r²SCAN gives the B_i-H_i defect pair in molybdenum (Im$\bar{3}$m) (108-site supercell, 3.60 Å apart, sharing 1 host neighbour, B beside 6 Mo, H beside 4 Mo) (remark: not checked against measurements) a binding energy (positive if they attract) of 0.082 eV.